DFT (LDA) predicts that SrCaZrTiO6 (I-4) (remark: doubtful: the cell and its end members may not have kept one structure) has an E_mix (ref. Sr₂ZrTiO₆ and Ca₂ZrTiO₆, both I4/m) of 1.464 meV atom⁻¹.